Simulation summary

Task: estimate the PBEsol result for AlGaInP$_3$ in Imm2, No. 44.
Answer: unit-cell edge length a 3.946 Å, lattice constant b 3.953 Å, unit cell dimension c 16.83 Å, D$_{calc}$ 3.852 g/cm3 and mean NN distance 2.398 Å